First-principles data

We ran LDA on (Gd, Si)-codoped Hf0.5Zr0.5O2 in the antipolar Pbca structure (12.5% and 6.25% cation substitution, respectively, with compensating vacancies at 3.12% of O sites) (stress-free, one quasi-random Hf13Zr13Gd4Si2O62 cell) (remark: not checked against measurements) and found that its shortest cell edge in the pseudocubic setting is 5.026 Å, its pseudocubic lattice parameter b_pc, with a_pc ≤ b_pc ≤ c_pc is 5.060 Å and its maximum pseudocubic lattice parameter is 5.157 Å.
When Be-doped tetragonal (P42/nmc) Hf0.5Zr0.5O2 with Be on 3.12% of cation sites and compensating vacancies on 1.56% of O sites (clamped to the polar phase's (001) plane at 0% biaxial strain, in its own lowest orientation, one quasi-random Zr16Hf15BeO63 cell) is calculated with PBEsol (remark: not checked against measurements; the tetragonal cell is distorted, and is tetragonal only on average), the shortest cell edge in the pseudocubic setting is 5.033 Å, the pseudocubic lattice parameter b_pc, with a_pc ≤ b_pc ≤ c_pc is 5.061 Å and the maximum pseudocubic lattice parameter is 5.237 Å.
We ran r²SCAN on the antipolar Pbca phase of HfO2 with Mg substituted on 3.12% of the cation sites and 1.56% of the O sites vacant for charge compensation (clamped to the polar phase's (111) plane at -3% biaxial strain, in its own lowest orientation, one quasi-random Hf31MgO63 cell) (remark: not checked against measurements) and found that its shortest cell edge in the pseudocubic setting is 4.959 Å, its pseudocubic lattice parameter b_pc, with a_pc ≤ b_pc ≤ c_pc is 5.024 Å and its maximum pseudocubic lattice parameter is 5.170 Å.
We ran r²SCAN on Fe-doped tetragonal (P42/nmc) Hf0.5Zr0.5O2 with Fe on 12.5% of cation sites and compensating vacancies on 3.12% of O sites (stress-free, one quasi-random Hf14Zr14Fe4O62 cell) (remark: not checked against measurements; the tetragonal cell is distorted, and is tetragonal only on average) and found that its shortest cell edge in the pseudocubic setting is 5.066 Å, its pseudocubic lattice parameter b_pc, with a_pc ≤ b_pc ≤ c_pc is 5.090 Å and its maximum pseudocubic lattice parameter is 5.159 Å.
We ran LDA on monoclinic (P21/c) ZrO2 with Ca on 3.12% of the cation sites and compensating vacancies on 1.56% of the O sites (clamped to the polar phase's (001) plane at 0% biaxial strain, in its own lowest orientation, one quasi-random Zr31CaO63 cell) (remark: not checked against measurements) and found that its shortest cell edge in the pseudocubic setting is 5.020 Å, its pseudocubic lattice parameter b_pc, with a_pc ≤ b_pc ≤ c_pc is 5.214 Å and its maximum pseudocubic lattice parameter is 5.251 Å.
We ran r²SCAN on Ba-doped tetragonal (P42/nmc) ZrO2 with Ba on 3.12% of cation sites and compensating vacancies on 1.56% of O sites (clamped to the polar phase's (001) plane at +1% biaxial strain, in its own lowest orientation, one quasi-random Zr31BaO63 cell) (remark: not checked against measurements; the tetragonal cell is distorted, and is tetragonal only on average) and found that its shortest cell edge in the pseudocubic setting is 5.116 Å, its pseudocubic lattice parameter b_pc, with a_pc ≤ b_pc ≤ c_pc is 5.125 Å and its maximum pseudocubic lattice parameter is 5.361 Å.
We ran r²SCAN on tetragonal (P42/nmc) HfO2 with Sr on 6.25% of the cation sites and compensating vacancies on 3.12% of the O sites (stress-free, one quasi-random Hf30Sr2O62 cell) (remark: not checked against measurements; the tetragonal cell is distorted, and is tetragonal only on average) and found that its shortest cell edge in the pseudocubic setting is 5.103 Å, its pseudocubic lattice parameter b_pc, with a_pc ≤ b_pc ≤ c_pc is 5.121 Å and its maximum pseudocubic lattice parameter is 5.171 Å.
We ran LDA on tetragonal (P42/nmc) ZrO2 with Al on 6.25% of the cation sites, compensating vacancies on 1.56% of the O sites and uncompensated vacancies on 1.56% of the O sites (stress-free, one quasi-random Zr30Al2O62 cell) (remark: not checked against measurements) and found that its shortest cell edge in the pseudocubic setting is 5.009 Å, its pseudocubic lattice parameter b_pc, with a_pc ≤ b_pc ≤ c_pc is 5.010 Å and its maximum pseudocubic lattice parameter is 5.090 Å.
When ZrO2 + 6.25 at.% Gd + 6.25 at.% Ta (cation basis), orthorhombic Pbca, antipolar (stress-free, one quasi-random Zr28Gd2Ta2O64 cell) is calculated with r2SCAN+rVV10 (remark: not checked against measurements), the shortest cell edge in the pseudocubic setting is 5.047 Å, the pseudocubic lattice parameter b_pc, with a_pc ≤ b_pc ≤ c_pc is 5.096 Å and the maximum pseudocubic lattice parameter is 5.266 Å.
We ran HSE06 on Zn-doped tetragonal (P42/nmc) HfO2 with Zn on 9.38% of cation sites and compensating vacancies on 4.69% of O sites (stress-free, one quasi-random Hf29Zn3O61 cell) (remark: not checked against measurements; the tetragonal cell is distorted, and is tetragonal only on average) and found that its shortest cell edge in the pseudocubic setting is 5.079 Å, its pseudocubic lattice parameter b_pc, with a_pc ≤ b_pc ≤ c_pc is 5.087 Å and its maximum pseudocubic lattice parameter is 5.112 Å.
We ran PBEsol on the antipolar Pbca phase of HfO2 with Ca substituted on 3.12% of the cation sites and 1.56% of the O sites vacant for charge compensation (clamped to the polar phase's (001) plane at -3% biaxial strain, in its own lowest orientation, one quasi-random Hf31CaO63 cell) (remark: not checked against measurements) and found that its shortest cell edge in the pseudocubic setting is 4.870 Å, its pseudocubic lattice parameter b_pc, with a_pc ≤ b_pc ≤ c_pc is 5.075 Å and its maximum pseudocubic lattice parameter is 5.273 Å.
When Sn:ZrO2, tetragonal P42/nmc, 3.12% cation-site substitution with 3.12% O-site vacancies that are not charge-compensated (stress-free, one quasi-random Zr31SnO62 cell) is calculated with PBEsol (remark: not checked against measurements), the shortest cell edge in the pseudocubic setting is 5.073 Å, the pseudocubic lattice parameter b_pc, with a_pc ≤ b_pc ≤ c_pc is 5.075 Å and the maximum pseudocubic lattice parameter is 5.179 Å.